{"compound": "monoclinic HfO2", "space_group": "P21/c", "system": "Ca on Hf's site next to W on Hf's site, charge -1, spin 1/2, about C1 symmetry, nucleus: Hf with 7 O at 2.04 to 2.23 Å, 3.41 Å from the atom with the most spin", "method": "HSE", "remark": "hardly checked against measurements for such a metal; the isotropic part lacks core polarization", "principal ¹⁷⁷Hf hyperfine value (smallest in size) [MHz]": 23.7, "principal ¹⁷⁷Hf hyperfine value (middle in size) [MHz]": 24.5, "principal ¹⁷⁷Hf hyperfine value (largest in size) [MHz]": 26.5}